DFT results

With PBEsol, we obtain for Ga7P2As5 (space group R3m) a formation energy of -0.33 eV/atom.